First-principles data

β-gallium oxide, N_O–V_Ga pair, charge +3, at a 4-fold site of Ga and a 3-fold site of O, C1 but nearly Cs symmetry, local vibrational mode: the 3rd highest of 3, mostly of atoms other than the defect's N by PBEsol at r²SCAN's lattice (remark: its lab check passed, but had no case like this; the defect's name may not fit its relaxed structure) → harmonic vibrational frequency 902 cm^-1
corundum (alumina), Li_Al defect, [defect] = 1×10²⁰ cm⁻³, q = -2, ignoring scattering from mobile carriers by HSE06 (partly with r²SCAN force constants) + T-matrix and Boltzmann transport (remark: the same calculation in r2SCAN missed its lab check on dopants that give free carriers; the defect's scattering is probably a little low) → average defect scattering rate of 2 THz phonons from the force-constant difference alone 0.31 ns⁻¹, average defect scattering rate of 3 THz phonons from the force-constant difference alone 1.6 ns⁻¹, average defect scattering rate of 4 THz phonons from the force-constant difference alone 7.7 ns⁻¹, average defect scattering rate of 6 THz phonons from the force-constant difference alone 110 ns⁻¹, average defect scattering rate of 8 THz phonons from the force-constant difference alone 110 ns⁻¹, average defect scattering rate of 12 THz phonons from the force-constant difference alone 150 ns⁻¹
surface reaction CH2C(O)CHCCHC(ads) + O(ads) → CHC(O)CHCCHC(ads) + OH(ads) on Ru(0001) by rev-vdW-DF2 (remark: this method missed its lab check) → activation energy Ea (reference: reactants adsorbed separately) 1.93 eV
W2NiP3 (#12), crystal structure from r²SCAN, cell edges b, c, a in order of increasing length by r²SCAN + spin-orbit coupling + Boltzmann transport with a constant mean free path (remark: the same calculation in r2SCAN missed its lab check) → direction-averaged ordinary low-field Hall coefficient RH at 295 K (negative for electrons) 0.811 ×10⁻¹⁰ m³/C
aqueous-phase cathodic half-reaction [VOF2(H2O)3]⁺ + H⁺ + e⁻ → [VF2(OH)(H2O)3]⁺ by PBE0-D3(BJ)/SMD//B3LYP-D4 with no outer waters (remark: the same calculation in ωB97M-V/SMD missed its lab check; the method's mean absolute error on like measurements is 0.38 V) → standard electrode potential vs SHE 1.08 V
w-Al0.75Sc0.25N with 6.25% O on the anion sublattice and 2.08% compensating vacancies on the cation sublattice, (0001) growth plane, -2% biaxial strain, disorder represented by a single quasi-random Al35Sc12N45O3 supercell by r²SCAN+rVV10 → mean in-plane Born effective charge of Al (plane normal to c) 2.60 e, mean Born effective charge of aluminum parallel to the c axis 2.69 e, mean in-plane Born effective charge of Sc (plane normal to c) 3.04 e, mean Born effective charge of scandium parallel to the c axis 3.21 e, mean in-plane Born effective charge of N (plane normal to c) -2.69 e, mean Born effective charge of nitrogen parallel to the c axis -2.76 e
amorphous SiO2 with 4.1 OH/nm², reaction O-H* + SiHCl3 → O-SiHCl2* + HCl (first ligand exchange), in-plane supercell area 1.45 nm² by ωB97M-V//r²SCAN+rVV10 with a CCSD(T) cluster correction (remark: not checked against measurements; one patch of a glass that a learned potential made) → E_ads of the unreacted molecule (negative = bound) -0.66 eV, overall reaction energy, from separated reactants to separated products -0.38 eV, reaction energy excluding product desorption (separated reactants to adsorbed products) -0.67 eV, E_des of the gaseous product 0.29 eV
gaseous SiOF, name: fluorooxosilicon by PBE0-D3(BJ)//ωB97X-D3(BJ) → adiabatic ionization potential 10.23 eV